{"formula": "Pt3Ag2Cu", "sg": "P-3m1", "case": "-2% uniaxial strain along [11-20]", "xc": "DFT-r2SCAN", "electronic density of states near the Fermi level (within about 0.2 eV) [states/eV per atom]": 0.387, "E(ε) − E(0) [meV atom⁻¹]": 4.961, "uniaxial stress (tension positive) [GPa]": -5.520}
{"formula": "AgGa", "sg": "No. 187", "xc": "DFT-PBEsol", "electronic density of states near the Fermi level (within about 0.2 eV) [states/eV per atom]": 0.266, "average v_F [10⁵ m/s]": 10.98, "Voigt–Reuss–Hill shear modulus [GPa]": 25.18, "Young's modulus (Voigt–Reuss–Hill average) [GPa]": 69.42, "C11 [GPa]": 124.7, "C12 [GPa]": 80.41}
{"formula": "Hf2Nb5", "sg": "No. 166", "xc": "DFT-r2SCAN", "electronic density of states near the Fermi level (within about 0.2 eV) [states/eV per atom]": 1.395}
{"formula": "AgF6Te", "sg": "No. 225", "case": "(111) plane strained biaxially by +2.4%", "xc": "HISS", "electronic density of states near the Fermi level (within about 0.2 eV) [states/eV per atom]": 0.244, "E(ε) − E(0) [meV atom⁻¹]": 0.973, "mean biaxial stress (tension positive) [GPa]": 0.303}
{"formula": "FeMn3Ni2", "sg": "No. 123", "xc": "vdW-DF-cx", "remark": "doubtful: the cells may be in different spin or electronic states, so their differences needn't come from the stated change", "electronic density of states near the Fermi level (within about 0.2 eV) [states/eV per atom]": 0.921, "DOS spin polarization near E_F [%]": -20.27, "max. atomic spin moment m_s [μ_B]": 3.450}
{"formula": "LuMnNO", "sg": "No. 123", "xc": "r²SCAN+rVV10", "remark": "not the ground state", "electronic density of states near the Fermi level (within about 0.2 eV) [states/eV per atom]": 0.116, "DOS spin polarization near E_F [%]": 30.36, "max. atomic spin moment m_s [μ_B]": 4.289}
{"formula": "CuInNiTi", "sg": "No. 216", "xc": "AM05", "electronic density of states near the Fermi level (within about 0.2 eV) [states/eV per atom]": 0.490, "average v_F [10⁵ m/s]": 3.067}
{"formula": "FeCo2Al4", "sg": "I4/mmm", "xc": "BEEF-vdW", "electronic density of states near the Fermi level (within about 0.2 eV) [states/eV per atom]": 0.392, "DOS spin polarization near E_F [%]": 13.57, "max. atomic spin moment m_s [μ_B]": 0.382}
{"formula": "AlMg3", "sg": "No. 225", "xc": "DFT-HSE06", "electronic density of states near the Fermi level (within about 0.2 eV) [states/eV per atom]": 0.349, "average v_F [10⁵ m/s]": 12.39}
{"formula": "BaMg2Au2", "sg": "I4/mmm", "xc": "BEEF-vdW", "electronic density of states near the Fermi level (within about 0.2 eV) [states/eV per atom]": 0.453}
{"formula": "CuPtY2", "sg": "No. 123", "xc": "DFT-HSE06", "electronic density of states near the Fermi level (within about 0.2 eV) [states/eV per atom]": 0.558, "average v_F [10⁵ m/s]": 6.610, "Voigt–Reuss–Hill shear modulus [GPa]": 38.56, "Young's modulus (Voigt–Reuss–Hill average) [GPa]": 101.5, "C11 [GPa]": 141.4, "C12 [GPa]": 67.80}
{"formula": "CuRhScSi2", "sg": "No. 119", "xc": "AM05", "electronic density of states near the Fermi level (within about 0.2 eV) [states/eV per atom]": 0.635}